Calculated properties

| Compound | Space group | System | Functional | Remark | Result |
|---|---|---|---|---|---|
| the gas-phase dissociation Ta(NtBu)(NH2) → Ta(NtBu) + NH2 | - | - | B2GP-PLYP-D3(BJ)//ωB97X-D3(BJ) | not checked against measurements; spin-contaminated | energy required to break the bond at T = 0 K 4.02 eV |
| the aqueous cleavage of the Si-N bond of Si(OH)2-NH in the ring Si(OH)2NH(SiH2NH) (a cluster model of silicon nitride) by F⁻ | - | 3 further explicit waters, etchant at 1 mol/L, associative path | ωB97M-V/SMD//B3LYP-D4 | this method missed its lab check; ωB97M-V's Si-N barriers are far below those from measured etch rates | gas-phase electronic contribution to the activation free energy at 25 °C -98.3 kJ/mol; continuum solvation component of the Gibbs free energy barrier at 25 °C 61.1 kJ/mol; ΔZPE‡ at 25 °C 12.8 kJ/mol; thermal enthalpy term ΔH‡_therm of the Gibbs energy of activation at 25 °C -3.6 kJ/mol; −TΔS‡ at 25 °C 62.1 kJ/mol |
| H-capped InP(001)-2×2 | - | neutral Bi atom on P's site, every dimer bearing a single H, lateral cell area of 1.39 nm² | r2SCAN+rVV10 | this method missed its lab check | segregation energy from the ninth atomic layer to the top atomic layer (a covered site) (negative if favourable) -0.05 eV; segregation energy from the ninth atomic layer to the top atomic layer (a threefold site next to one anion) (negative if favourable) -1.17 eV; segregation energy from the ninth atomic layer to the third atomic layer (negative if favourable) -0.63 eV; segregation energy from the ninth atomic layer to the fifth atomic layer (negative if favourable) -0.06 eV; segregation energy from the ninth atomic layer to the seventh atomic layer (negative if favourable) -0.13 eV |
| elementary step cyclo[CH2CH2CHCHCH]* → c-C5H6* + H* on the aluminum-terminated RuAl(100) surface | - | - | rev-vdW-DF2 | this method missed its lab check | activation barrier relative to the adsorbed reactant 1.14 eV |
| Ga-O bond breaking by H3PO4(aq) in Ga2O3 modeled as a Ga(OH)F(H2O)-OGa(OH)2(H2O) cluster | - | 3 additional explicit water molecules, 1 M etchant, pathway in which the metal first binds the incoming group | B3LYP-D4/C-PCM | this method missed its lab check; the metal has fewer neighbors than in many solids, so may react far more easily than its film; the metal may hold too few waters; ωB97M-V's barriers on metals are below measured ones; forms with a further bridge, which can be much lower, were left out | Gibbs energy change at 25 °C on going from the structure at the foot of the ωB97M-V barrier to the one at its top 48.2 kJ/mol |
| amorphous oxide of Ga and Zn in the atomic ratio 1:5 | - | Zn atom (neighbours O at 1.94, 1.95 and 2.02 Å; nearest metal Zn at 2.76 Å; 1.75 Å from the defect) at an O vacancy (charge +1; the missing O was bonded to 4 Zn; nearest metals Zn at 1.8 Å, Zn at 1.9 Å, Zn at 2.4 Å, Zn at 3.0 Å and Zn at 3.1 Å) | HSE06 on r2SCAN geometries | a learned potential made the glass; this form is never the stable one in HSE06 | s-projected atomic spin population (PAW sphere) 0.054 electrons; p-orbital spin population in the atom's PAW sphere 0.053 electrons; l = 2 spin population in the atom's PAW augmentation sphere 0.009 electrons |
| amorphous SiO2 with 4.1 OH per nm² | - | reaction O-H* + Ir(acac)3 → O-Ir(acac)2* + Hacac (Ir(acac)3 = tris(acetylacetonato)iridium) at a full inhibitor layer of (dimethylamino)trimethylsilane (bound by SiMe3(NMe2) + H* → SiC3H9* + C2H7N; 2.8 per nm²), less one molecule per cell,, 1.45 nm² cell | ωB97M-V//r2SCAN+rVV10 | not checked against measurements; from a constrained structure, not a true saddle; one patch of a glass that a learned potential made; the slab has a lower form; the top may be a constrained point on the way into the layer | ΔE‡ relative to the separated reactants 0.79 eV |
| m-HfO2(010) with TiN(001) top and bottom electrodes and 7.5 additional O atoms per nm² | - | O atom (bonded to 1 Ti at 1.96 Å and 2 Hf at 2.14 to 2.17 Å; 2.8 Å from the defect's centre; 1.9 Å into the monoclinic HfO2(010) from the electrode's outer plane) at an N vacancy (in the electrode's outer plane) in a stack | r2SCAN meta-GGA | one small model of the interface; includes a wider rearrangement of the stack; atoms move off their sites | topological (Bader) charge of O in the ground state -1.32 e; increase in electron population on the core-hole atom from states within about 1 eV of the Fermi energy 0.00 |
| amorphous TiO2 film surface with an areal OH density of 4.1/nm² | - | reaction O-[C6H11]* + Ru(EtCp)2 → O-Ru(EtCp)* + [C6H11]EtCp (Ru(EtCp)2 = bis(ethylcyclopentadienyl)ruthenium) at a full inhibitor layer of 3-hexyne (bound by hexyne + H* → C6H11*; 2.7 per nm²), in-plane cell area 1.46 nm², pressure of the gas 10 Pa | transition-state theory on r2SCAN+rVV10 | not checked against measurements; a higher saddle may lie on the way; an unconfirmed saddle; one patch of a glass that a learned potential made; the separated products may be too high; with estimated vibrations | log10 of the site-normalised net rate (s⁻¹) at 150 °C, parallel reactions not considered -31.4; log10 of the site-normalised net rate (s⁻¹) at 250 °C, parallel reactions not considered -25.7; log10 of the site-normalised net rate (s⁻¹) at 350 °C, parallel reactions not considered -21.8 |
| Si3N4(0001) (β phase, NH2: 6.0 nm⁻², NH: 6.0 nm⁻²) | - | surface N atom (bonded to Si, and to Mo of the adsorbate; accepting an H bond from N; level with the adsorbate-free surface's top heavy atom) beside the adsorbed product of the step N-MoF5* + N2H4 → N-MoF4(NHNH2)* + HF (earlier: MoF6 binds at N-H and loses F as HF), coverage = 0.67/nm2 | HSE06 ΔSCF on r2SCAN+rVV10 geometries | its lab check passed, but had no case like this; the product may have lower forms | EB(N 1s) (adsorbate-free surface E_vac = 0, calibrated to one experimental line) 400.83 eV; XPS chemical shift of N 1s from the substrate component 0.40 eV |
| amorphous In-Ga oxide (In:Ga = 1:1) | - | O atom (bonded to 1 In and 2 Ga; to 2 In and 2 Ga without the defect; 3.39 Å from the defect) at interstitial H (charge +1; as a hydroxyl; nearest metals In at 2.7 Å, In at 2.7 Å, In at 2.7 Å, Ga at 3.0 Å and In at 3.3 Å) | LAK on r2SCAN geometries | such values missed their lab check; a learned potential made the glass | ¹⁷O quadrupole coupling constant (C_Q) 4.84 MHz |
| amorphous oxide of In and Zn in the atomic ratio 2:1 | - | O atom (neighbours In at 2.15 Å (which has 4 O), In at 2.17 Å (6 O), In at 2.17 Å (5 O), In at 2.22 Å (5 O); 3.5 Å from the defect) at an O vacancy (charge +1; the missing O was bonded to 2 In and 1 Zn; nearest metals Zn at 2.0 Å, In at 2.0 Å, In at 2.0 Å, In at 3.6 Å and Zn at 3.6 Å) | LAK on r2SCAN geometries | not checked against measurements; a learned potential made the glass; the structure isn't a minimum in HSE06; it may ionize in a larger cell; this form is never the stable one in HSE06 | isotropic hyperfine interaction constant of the ¹⁷O nucleus -41.2 MHz; principal value of A(¹⁷O) with the smallest magnitude -32.6 MHz; principal ¹⁷O hyperfine coupling constant of intermediate magnitude -32.9 MHz; ¹⁷O HFC tensor principal value of greatest magnitude -58.0 MHz |
| gas-phase reaction WF6(NH3) → WF6 + NH3 | - | - | a collision-limit estimate on ωB97M-V//PBE0-D3(BJ) | not checked against measurements | upper bound on log10(k∞/s⁻¹) at 200 °C 12.0; upper bound on log10(k∞/s⁻¹) at 300 °C 12.9 |
| IrTe2 | C2/m, no. 12 | r2SCAN-relaxed structure, b < c < a | r2SCAN meta-GGA | - | Fermi velocity averaged over the Fermi surface 5.10 ×10⁵ m/s |
| one Li interstitial in hydrogenated amorphous silicon carbide, a-SiC:H, at 42% H | - | defect charge +1, ensemble average over cells | r2SCAN meta-GGA | not checked against measurements; the glass is a bond-switching model | migration barrier over 10 Å from the lowest-energy site 0.57 eV |
| charge-compensated La/Al co-doped polar orthorhombic Hf0.5Zr0.5O2 (Pca2_1) with La on 6.25% and Al on 6.25% of cation sites and vacancies on 3.12% of O sites | - | fully relaxed, single Hf14Zr14La2Al2O62 SQS | HSE06 hybrid DFT | not checked against measurements; the polar phase is strongly distorted | a 5.272 Å; unit-cell parameter b 5.067 Å; c-axis length 5.108 Å |